{"formula": "monoclinic Ag4ScY", "sg": "C2/m", "xc": "r2SCAN", "DOS near E_F (about ±0.2 eV) [states/eV per atom]": 0.381}
{"formula": "NbWMo2", "sg": "P4/mmm", "xc": "PBEsol", "atomic volume [A^3/atom]": 15.9}
{"formula": "monoclinic GeO7Sc2Si", "sg": "Cm", "xc": "PBEsol", "Voigt–Reuss–Hill shear modulus [GPa]": 58.59, "isotropic Young's modulus in the Voigt–Reuss–Hill (VRH) scheme [GPa]": 155.2, "maximum phonon frequency at Γ (simulation cell) [cm⁻¹]": 1068, "isotropic Poisson ratio (VRH)": 0.325, "polycrystalline longitudinal sound velocity [km s⁻¹]": 7.669, "polycrystalline transverse sound velocity [km s⁻¹]": 3.907}
{"formula": "hexagonal BrF2Rb", "sg": "P6_3/mmc", "case": "under +2.25% shear between [0001] and [1-100]", "xc": "TPSS", "calculated electronic band gap [eV]": 3.34}
{"formula": "LiNbO3-type O3TiZn", "case": "+1.6% strain applied along the [1-100] axis", "xc": "PBEsol", "lowest zone-centre optic mode frequency (negative when imaginary) [cm⁻¹]": 119.5, "one-third of the trace of the high-frequency dielectric tensor": 6.168, "orientationally averaged refractive index in the long-wavelength limit": 2.483}
{"formula": "Cu2ZnZrSe4", "sg": "I-42m", "xc": "optB88-vdW", "CBM effective mass [m_0]": 0.61}
{"formula": "Ba4BiAsO8", "sg": "Cmmm", "xc": "PBEsol", "lowest zone-centre optic mode frequency (negative when imaginary) [cm⁻¹]": -56.32, "one-third of the trace of the high-frequency dielectric tensor": 5.173, "orientationally averaged refractive index in the long-wavelength limit": 2.274}
{"formula": "PbGe7", "sg": "P-4m2", "xc": "LDA", "formation energy per atom [eV per atom]": 0.09}